Computed values

2H-MoS2 (P63/mmc), Cl on S's site next to O on S's site, 2H polytype, at the measured lattice, charge +1, atom: O with 3 Mo at 2.05 Å, part of the defect by PBEsol ΔSCF on r2SCAN geometries (remark: such values missed their lab check) => O 1s core-level binding energy shift relative to substitutional O on the S site in charge state 0 0.56 eV
gas-phase reaction HfCl4 + SiF(OSiH3)3 → HfCl3F + SiCl(OSiH3)3, second reactant: a molecular model of a fluoride; surface modeled: silica by PBE0-D3(BJ)//ωB97X-D3(BJ) (remark: not checked against measurements; another of the model's groups binds in the highest saddle, which may lie too low) => 298 K activation enthalpy for the singlet channel measured from the separated-reactant asymptote 42.1 kJ mol⁻¹